Simulation summary

compound & space group & theory & shear modulus (Hill average) [GPa] & Young's modulus (Hill average) [GPa] & elastic constant C11 [GPa] & elastic constant C12 [GPa] & elastic constant C13 [GPa] & elastic constant C33 [GPa] \\
\hline
delafossite CuInO2 & R-3m & PET-OMAD-S (machine-learned potential) & 32.90 & 91.13 & 176.2 & 80.10 & 101.5 & 332.4 \\